Computed values

Crystal, Symmetry, Theory, Ratio of the highest to the lowest resistivity by direction in r2SCAN
calcium nickel nitride, P42/mmc, DFT (r2SCAN), 41.77